DFT results

Crystal  Space group  Case  Functional  Remark  Result
non-crystalline InGaZnO4 formed by cooling at 3 kelvin per picosecond  -  O atom (of a hydroxyl; neighbours In at 2.19 Å (which has 6 O), In at 2.20 Å (5 O), In at 2.29 Å (5 O); H at 0.997 Å; 1.0 Å from the defect) at interstitial H (charge +1; as a hydroxyl; nearest metals In at 2.5 Å, In at 2.7 Å, In at 2.7 Å, Zn at 2.7 Å and Ga at 2.7 Å), broadening of 1 eV, energy axis shifted so the ZnO peak matches experiment  r²SCAN with half a core hole  such values missed their lab check; a learned potential made the glass  onset of the O K-edge absorption (where the cross-section reaches 0.25 Mb) 533.52 eV; centroid of the O K-edge absorption (over 528 to 548 eV) 539.96 eV; peak energy of the O K-edge absorption (1st of 2 peaks) 536.6 eV; peak energy of the O K-edge absorption (2nd of 2 peaks) 540.1 eV
α-quartz silicon(IV) oxide  -  H_i migration, path: the lowest for long-range travel along one line, charge +1  r2SCAN  not checked against measurements  migration barrier 0.42 eV; migration volume (positive if pressure raises the barrier) 2.1 Å³; slope of the migration barrier with tensile biaxial strain in the (001) plane -7 meV/%; slope of the migration barrier with tensile strain under uniaxial stress along [100] (minimum over orientations) -49 meV/%; slope of the migration barrier with tensile strain under uniaxial stress along [100] (maximum over orientations) 23 meV/%
reaction Ru(EtCp)(dmpd)* → Ru(dmpd)* + (EtCp)* on Ru(0001) precovered with 3.8 NH per nm²  -  1.59 nm² cell, dmpd: 2,4-dimethylpentadienyl  harmonic transition-state theory on optB88-vdW//rev-vdW-DF2  the same calculation in rev-vdW-DF2 missed its lab check on clean surfaces' barriers; any barrier to entering the layer is left out; the saddle is mainly another motion than the bond's breaking; may be too fast, as any rise to the separated fragments isn't counted  log10 of the reaction probability per collision from the gas (300 °C, if the layer doesn't block it) -6.2
Si(100)-(2×1), with one H on each dimer atom  -  etch step (*Si)2SiCl2 + HCl(g) → (*Si)SiCl3 + *SiH (HCl breaking the Si-Si back bond; once the site has reacted with 1 HCl), 1.18 nm² cell  HSE06-D3(BJ)//r²SCAN+rVV10  r2SCAN+rVV10 missed its lab check on barriers; a higher saddle may lie on the way; a lower path may exist; other bonds change too  activation barrier (from the adsorbed state) 1.91 eV; transition-state energy (relative to the separated reactants) 1.70 eV; reverse barrier (from an intermediate) 1.40 eV
the reaction CCHCHCHCHCC* + O* → CCHCHCCHCC* + OH* on Mo(110)  -  -  harmonic transition-state theory on r²SCAN+rVV10//rev-vdW-DF2  the same calculation in rev-vdW-DF2 missed its lab check on barriers  log10 of the forward rate constant in s⁻¹ (200 °C, per site at unit coverages) -3.3; log10 of the forward rate constant in s⁻¹ (300 °C, per site at unit coverages) -0.4; log10 of the forward rate constant in s⁻¹ (400 °C, per site at unit coverages) 1.6; log10 of the backward rate constant in s⁻¹ (300 °C, per site at unit coverages) 6.4
a-Si3N4 with 4.3 NH2/nm² and 4.3 NH/nm²  -  bis(tert-butylimido)bis(dimethylamido)molybdenum adsorbed on a full inhibitor layer of acetic acid (bound by AcOH + NH2* → C2H3O2* + NH3; 4.3 per nm²), surface cell area 1.16 nm²  transition-state theory on r²SCAN+rVV10  not checked against measurements; crowded by its periodic images; one patch of a glass that a learned potential made; the slab has a lower form; with estimated vibrations  Arrhenius activation energy of molecular desorption (250 °C) 0.84 eV; log10 of the prefactor of molecular desorption in s⁻¹ (250 °C) 19.7; log10 of the rate constant of molecular desorption in s⁻¹ (150 °C) 9.7; log10 of the rate constant of molecular desorption in s⁻¹ (250 °C) 11.7; log10 of the rate constant of molecular desorption in s⁻¹ (350 °C) 12.9
OH-terminated amorphous HfO2 (6.7 OH nm⁻²)  -  tetrakis(dimethylamido)hafnium adsorbed on a full inhibitor layer of butylphosphonic acid (bound by BuPO3H2 + OH* → PC4H10O3* + H2O; 3.3 per nm²), surface cell area 1.19 nm²  r²SCAN+rVV10  one patch of a glass that a learned potential made  shortest distance from the molecule's Hf to an inhibitor's H 3.25 Å; height of the precursor's Hf above the undisturbed layer's top heavy atom 2.3 Å; net Bader charge of the adsorbed molecule 0.03 e
calcium metal  Im-3m  -  r2SCAN  not checked against measurements; the lattice has imaginary phonons at 295 K in one or more functionals  ballistic conductance per area (across the (001) plane) 0.700 ×10¹⁵ S/m²; ballistic conductance per area (across the (110) plane) 0.683 ×10¹⁵ S/m²; ballistic conductance per area (across the (111) plane) 0.658 ×10¹⁵ S/m²; ballistic conductance per area (mean over all planes) 0.684 ×10¹⁵ S/m²